Task: estimate the DFT (r2SCAN) result for cubic molybdenum (Mo) (Im-3m).
Answer: DOS within ~0.4 eV of EF 0.590 states/eV per atom

Q: What does DFT (r2SCAN) give for rock-salt HfC (Fm-3m)?
A: The DOS within ~0.4 eV of EF is 0.128 states/eV per atom, the orientationally averaged unscreened plasma frequency is 3.675 eV and the directionally averaged resistivity–mean free path product is 27.96 10⁻¹⁶ Ω m².

Q: What does WC give for TaMo (P4/nmm) (2 + 2 superlattice)?
A: The DOS within ~0.4 eV of EF is 0.623 states/eV per atom.

Q: What does revPBE give for orthorhombic Mg1 Zn1 (Pmma)?
A: The DOS within ~0.4 eV of EF is 0.277 states/eV per atom.

Task: estimate the DFT (PBE) result for rock salt titanium nitride (Fm-3m).
Answer: DOS within ~0.4 eV of EF 0.430 states/eV per atom

Task: estimate the DFT (PBEsol) result for tetragonal Al2 Mo1 (P4/mmm).
Answer: DOS within ~0.4 eV of EF 0.455 states/eV per atom, modulus of rigidity (Hill average) 57.03 GPa, E_VRH 147.4 GPa, highest Gamma-point phonon wavenumber of the calculated cell 409.8 cm⁻¹, isotropic Poisson ratio (VRH) 0.292 and longitudinal sound velocity vl (polycrystalline) 6.620 km s⁻¹

Q: What does DFT (PBE) give for orthorhombic B4 Y1 Zr1 (Pmmm)?
A: The DOS within ~0.4 eV of EF is 0.215 states/eV per atom and the ΔE_mix vs. P6/mmm YB₂ and P6/mmm ZrB₂ is 16.31 meV/atom.

Q: What does DFT (PBEsol) give for Cu3Au-type Ag₃Au?
A: The DOS within ~0.4 eV of EF is 0.269 states/eV per atom, the modulus of rigidity (Hill average) is 35.68 GPa, the E_VRH is 98.23 GPa, the highest Gamma-point phonon wavenumber of the calculated cell is 172.8 cm⁻¹, the mixing enthalpy (reference states: Au and Ag, both in space group Fm-3m) is -45.74 meV/atom and the isotropic Poisson ratio (VRH) is 0.377.

Q: What does DFT (r2SCAN) give for beta-cobalt aluminide?
A: The DOS within ~0.4 eV of EF is 0.361 states/eV per atom, the orientationally averaged unscreened plasma frequency is 3.811 eV and the directionally averaged resistivity–mean free path product is 19.60 10⁻¹⁶ Ω m².

Task: estimate the DFT (PBEsol) result for cubic Al1 Rh4 Zn3 (Im-3m).
Answer: DOS within ~0.4 eV of EF 0.571 states/eV per atom, modulus of rigidity (Hill average) 94.95 GPa, E_VRH 246.7 GPa, highest Gamma-point phonon wavenumber of the calculated cell 303.7 cm⁻¹, ΔE_mix vs. Pm-3m RhZn and Pm-3m RhAl -27.00 meV/atom and isotropic Poisson ratio (VRH) 0.299

Q: What does rSCAN give for tetragonal Pd1 Ru1 (P4/mmm)?
A: The DOS within ~0.4 eV of EF is 1.329 states/eV per atom.

Task: estimate the DFT (r2SCAN) result for rock-salt ZrC (Fm-3m).
Answer: DOS within ~0.4 eV of EF 0.142 states/eV per atom, orientationally averaged unscreened plasma frequency 3.220 eV and directionally averaged resistivity–mean free path product 32.35 10⁻¹⁶ Ω m²

Q: What does DFT (LDA) give for cubic La4 P3 Te1 (Pm-3m)?
A: The DOS within ~0.4 eV of EF is 0.252 states/eV per atom and the ΔE_mix vs. Fm-3m LaTe and Fm-3m LaP is 28.69 meV/atom.

Task: estimate the DFT (LDA) result for orthorhombic La1 Ru4 Si4 Y1 (Cmmm).
Answer: DOS within ~0.4 eV of EF 0.493 states/eV per atom and highest Gamma-point phonon wavenumber of the calculated cell 406.7 cm⁻¹

Task: estimate the WC result for cubic silver (Ag) (Fm-3m).
Answer: DOS within ~0.4 eV of EF 0.278 states/eV per atom

Q: What does DFT (LDA) give for ε-hafnium dihydride (I4/mmm)?
A: The DOS within ~0.4 eV of EF is 0.181 states/eV per atom.